Simulation summary

1. H-terminated Si(111) with one H per top-layer Si atom, etch step (*Si)GeH2Cl + HF(g) + H2O(g) → *SiH + GeH2ClF(g) + H2O(g) (HF breaking the last Ge-Si back bond, with H2O as the proton's relay), in-plane supercell area: 1.15 nm2: ωB97M-V//r2SCAN+rVV10 (remark: not checked against measurements) ΔEco-ads of the two molecules prior to reaction (negative means binding) -0.74 eV, ΔE_rxn (separated reactants → separated products) -0.02 eV, energy change from the separated reactants to the products as adsorbed, desorption not included -0.57 eV, desorption energy (E_des) of both product molecules 0.55 eV
2. α-cristobalite SiO2(101) surface with a single-silanol density of 4.9 nm⁻², reaction O-SiH3* + H2O + H2O → O-SiH2(OH)* + H2 + H2O (co-reactant's ligand exchange; following O-H* + SiH3(NiPr2) → O-SiH3* + HNiPr2; the grafted Si is bonded to one O of the surface), 1.63 nm² simulation cell: ωB97M-V//r2SCAN+rVV10 (remark: not checked against measurements) joint adsorption energy of the two molecules in the pre-reaction state, bound if negative -1.28 eV, ΔE_rxn from the separated reactants to the separated products -1.01 eV, overall reaction energy at the best site found, separated reactants to separated products -1.34 eV, E_rxn with the gaseous product still adsorbed, relative to the separated reactants -1.71 eV, desorption energy E_des of both volatile products 0.70 eV